At the r2SCAN level, CoPt3 (C2/m) shows an intraband plasma frequency of 5.86 eV, a Fermi velocity v_F (rms) of 4.42 ×10⁵ m/s, an electrical resistivity times electron MFP of 7.28 ×10⁻¹⁶ Ω m², a lowest plasma frequency ω_p of 4.78 eV, a max. plasma freq. of 7.08 eV and a resistivity–mean free path product along the best axis of 5.14 ×10⁻¹⁶ Ω m².
According to r2SCAN+U, Sr10CoFe4Mo5O30 (P1) has an EFG tensor eigenvalue V_zz for Co of 10.1 ×10²¹ V/m², a Co-site field-gradient asymmetry parameter of 0.27, an unsigned quadrupole coupling constant (QCC) of Co of 102 MHz and a highest Co NQR frequency of 21.8 MHz.
At the r2SCAN level, V3AlH3 (Pm-3n) shows a real dielectric function ε_1(633 nm) of 5.2 and an Im(ε) at 633 nm of 35.
According to r2SCAN, LaNi2Sb2 (C2/m) has an unsigned quadrupole coupling constant (QCC) of Ni of 6.12 MHz, a highest Ni NQR frequency of 3.39 MHz, an EFG tensor eigenvalue V_zz for Sb of 24.0 ×10²¹ V/m², a Sb-site field-gradient asymmetry parameter of 0.05, an unsigned quadrupole coupling constant (QCC) of Sb of 316 MHz and a highest Sb NQR frequency of 94.6 MHz.